DFT results

Compound & Space group & Case & Method & Result \\
\hline
hexagonal lanthanum(III) oxide & No. 164 & Sn replacing La, charge +1, on the O site with 4 La at 2.37 to 2.45 Å, atom: O with 1 Sn at 2.19 Å and 4 La at 2.61 to 2.86 Å, 2.2 Å from the defect & DFT (r2SCAN) & QTAIM atomic charge of O in the ground state -1.39 e; shift in the QTAIM atomic charge of O from its value in the defect-free crystal 0.05 e \\
gaseous Ga(MeCN)Cl3 & - & from the crystal with space group P21/c & rev-vdW-DF2 & magnitude of the molecular dipole 9.61 D; harmonic frequency of the softest vibrational mode 30 cm^-1; average length of the Ga–Cl bonds 2.154 angstrom; average length of the Ga–N bonds 2.075 angstrom \\